First-principles data

r2SCAN+rVV10 predicts that the (211) facet of cubic AcAlO$_3$ (Pm-3m, #221) has a depth of the conduction band minimum below the vacuum level in semilocal DFT of 1.72 eV and a semi-local DFT ionization potential (IP) of 6.42 eV.

r2SCAN+rVV10 gives the (11-20) facet of rhombohedral Ca$_3$ZnMnO$_6$ (R-3c, #167) a depth of the conduction band minimum below the vacuum level in semilocal DFT of 1.17 eV and a semi-local DFT ionization potential (IP) of 4.17 eV.

r2SCAN+rVV10 predicts that the (11-20) surface of HgInPSe (R3m) has a depth of the conduction band minimum below the vacuum level in semilocal DFT of 5.16 eV and a semi-local DFT ionization potential (IP) of 5.39 eV.

r2SCAN+rVV10 gives the (100) facet of half-Heusler ThNiSn a depth of the conduction band minimum below the vacuum level in semilocal DFT of 3.71 eV and a semi-local DFT ionization potential (IP) of 4.13 eV.

r2SCAN+rVV10 predicts that the (100) facet of cubic Ag$_6$CdBr$_8$ (Fm-3m, #225) has a depth of the conduction band minimum below the vacuum level in semilocal DFT of 4.24 eV and a semi-local DFT ionization potential (IP) of 5.60 eV.

r2SCAN+rVV10 gives the (111) surface of CaGa4O7 (C2/c) (remark: about 0.3 eV more on a face of like energy; a learned potential puts a cut that couldn't be used 0.21 J/m² lower) a depth of the conduction band minimum below the vacuum level in semilocal DFT of 3.49 eV and a semi-local DFT ionization potential (IP) of 6.80 eV.

r2SCAN+rVV10 gives the (11-20) facet of rhombohedral RbCrF$_6$ (R-3, #148) a depth of the conduction band minimum below the vacuum level in semilocal DFT of 7.56 eV and a semi-local DFT ionization potential (IP) of 8.22 eV.

r2SCAN+rVV10 predicts that the (0001) facet of O3-lithium chromium oxide (remark: about 2.1 eV more on a face of like energy) has a depth of the conduction band minimum below the vacuum level in semilocal DFT of -0.68 eV and a semi-local DFT ionization potential (IP) of 2.28 eV.

r2SCAN+rVV10 predicts that the (10-10) facet of 2H-aluminum nitride has a depth of the conduction band minimum below the vacuum level in semilocal DFT of 1.17 eV and a semi-local DFT ionization potential (IP) of 6.23 eV. In experiments on AlN (P63mc), the ionisation energy is 9.5 eV (air-exposed epitaxial film, unchanged after sputter and anneal, synchrotron ARUPS). In experiments on AlN (wurtzite, P63mc), the electron affinity is 1.9 eV (298 K).

r2SCAN predicts that the (100) facet of pyrite-type magnesium ditelluride has a depth of the conduction band minimum below the vacuum level in semilocal DFT of 3.85 eV and a semi-local DFT ionization potential (IP) of 5.29 eV.

r2SCAN predicts that the (100) surface of Ca(SCN)2 (C2/c) has a depth of the conduction band minimum below the vacuum level in semilocal DFT of 2.97 eV and a semi-local DFT ionization potential (IP) of 6.83 eV.

r2SCAN+rVV10 predicts that the (100) facet of cubic KSrDyWO$_6$ (F-43m, #216) (remark: the crystal distorts in a learned potential; 4f levels left out) has a depth of the conduction band minimum below the vacuum level in semilocal DFT of 1.58 eV and a semi-local DFT ionization potential (IP) of 4.55 eV.

r2SCAN+U+rVV10 predicts that the (110) facet of tetragonal Gd$_2$NiO$_4$ (I4/mmm, #139) (remark: about 1.0 eV less on a face of like energy; the crystal distorts in a learned potential) has a depth of the conduction band minimum below the vacuum level in semilocal DFT of 3.32 eV and a semi-local DFT ionization potential (IP) of 4.99 eV.

r2SCAN predicts that the (01-12) facet of delafossite AgScO$_2$ has a depth of the conduction band minimum below the vacuum level in semilocal DFT of 3.02 eV and a semi-local DFT ionization potential (IP) of 5.57 eV.

r2SCAN+rVV10 gives the (110) facet of zinc-blende aluminum phosphide a depth of the conduction band minimum below the vacuum level in semilocal DFT of 4.09 eV and a semi-local DFT ionization potential (IP) of 5.95 eV.

r2SCAN+rVV10 predicts that the (110) facet of tetragonal ordered Cd$_{0.75}$Zn$_{0.25}$Te (I-42m, #121) has a depth of the conduction band minimum below the vacuum level in semilocal DFT of 4.05 eV and a semi-local DFT ionization potential (IP) of 5.45 eV.

r2SCAN predicts that the (10-1) facet of monoclinic Mg$_5$ZnO$_6$ (C2/m, #12) has a depth of the conduction band minimum below the vacuum level in semilocal DFT of 0.70 eV and a semi-local DFT ionization potential (IP) of 5.16 eV.

r2SCAN+rVV10 predicts that the (0001) facet of rhombohedral Y$_6$TeO$_{12}$ (R-3, #148) has a depth of the conduction band minimum below the vacuum level in semilocal DFT of 2.87 eV and a semi-local DFT ionization potential (IP) of 6.54 eV.

r2SCAN+rVV10 gives the (111) facet of cubic BaSrZnWO$_6$ (F-43m, #216) (remark: from the mean of two faces 0.4 eV apart; about 1.5 eV more on a face of like energy; the crystal distorts in a learned potential) a depth of the conduction band minimum below the vacuum level in semilocal DFT of 1.57 eV and a semi-local DFT ionization potential (IP) of 4.90 eV.

r2SCAN+rVV10 predicts that the (011) facet of monoclinic NaLa$_2$TaO$_6$ (P2$_1$/c, #14) (remark: about 1.7 eV more on a face of like energy) has a depth of the conduction band minimum below the vacuum level in semilocal DFT of 0.05 eV and a semi-local DFT ionization potential (IP) of 4.59 eV.

r2SCAN+rVV10 predicts that the (0001) surface of Bi2SnSe4 (R-3m) has a depth of the conduction band minimum below the vacuum level in semilocal DFT of 5.02 eV and a semi-local DFT ionization potential (IP) of 5.60 eV.

r2SCAN+U+rVV10 gives the (100) surface of NaGdTiO4 (Pbcm) (remark: the crystal distorts in a learned potential) a depth of the conduction band minimum below the vacuum level in semilocal DFT of 1.85 eV and a semi-local DFT ionization potential (IP) of 5.11 eV.

r2SCAN+rVV10 gives the (001) surface of Li2HgSiO4 (I-42m) a depth of the conduction band minimum below the vacuum level in semilocal DFT of 2.83 eV and a semi-local DFT ionization potential (IP) of 4.50 eV.

r2SCAN predicts that the (11-23) facet of rhombohedral Sr$_2$Hf$_7$O$_{16}$ (R-3, #148) has a depth of the conduction band minimum below the vacuum level in semilocal DFT of 1.70 eV and a semi-local DFT ionization potential (IP) of 6.72 eV.

r2SCAN gives the (0001) facet of trigonal Na$_2$GeTeO$_6$ (P-31c, #163) a depth of the conduction band minimum below the vacuum level in semilocal DFT of 1.43 eV and a semi-local DFT ionization potential (IP) of 5.16 eV.

r2SCAN+rVV10 gives the (100) facet of cubic RuSeS (P2$_1$3, #198) a depth of the conduction band minimum below the vacuum level in semilocal DFT of 4.71 eV and a semi-local DFT ionization potential (IP) of 5.49 eV.

r2SCAN+rVV10 predicts that the (0001) facet of ilmenite magnesium metastannate has a depth of the conduction band minimum below the vacuum level in semilocal DFT of 2.68 eV and a semi-local DFT ionization potential (IP) of 6.22 eV.

r2SCAN+rVV10 gives the (110) surface of MgTe (F-43m) a depth of the conduction band minimum below the vacuum level in semilocal DFT of 3.03 eV and a semi-local DFT ionization potential (IP) of 6.12 eV.

r2SCAN+rVV10 predicts that the (001) facet of tetragonal antimony oxybromide (P4/nmm, #129) has a depth of the conduction band minimum below the vacuum level in semilocal DFT of 4.89 eV and a semi-local DFT ionization potential (IP) of 6.60 eV.

r2SCAN+rVV10 gives the (001) facet of stannite Cu$_2$CdSiTe$_4$ (I-42m, #121) a depth of the conduction band minimum below the vacuum level in semilocal DFT of 3.86 eV and a semi-local DFT ionization potential (IP) of 4.60 eV.

r2SCAN+rVV10 gives the (110) surface of Ga2GeSe (I-42d) a depth of the conduction band minimum below the vacuum level in semilocal DFT of 4.22 eV and a semi-local DFT ionization potential (IP) of 5.11 eV.

r2SCAN+rVV10 gives the (110) facet of cubic Zn$_4$B$_6$O$_{12}$Se (I-43m, #217) (remark: a learned potential puts a cut that couldn't be used 0.18 J/m² lower) a depth of the conduction band minimum below the vacuum level in semilocal DFT of 2.71 eV and a semi-local DFT ionization potential (IP) of 7.81 eV.